First-principles data

An O atom (neighbours Ga at 1.95 Å (which has 4 O), Ga at 2.00 Å (4 O), In at 2.07 Å (4 O), Zn at 2.11 Å (5 O); 2.44 Å from the defect) at an O vacancy (charge +2; the missing O was bonded to 2 In, 1 Ga and 1 Zn; nearest metals Zn at 2.0 Å, In at 2.4 Å, Ga at 2.6 Å, In at 2.8 Å and Zn at 3.2 Å) in a-InGaZnO4 (cooling rate 3 K/ps) was studied in LAK ΔSCF on r²SCAN geometries (remark: not checked against measurements; a learned potential made the glass; without the cell's charged background, about 0.2 eV higher per unit of positive charge), where its XPS chemical shift ΔE_b of the O 1s level relative to its mean in the defect-free film equals 1.09 eV.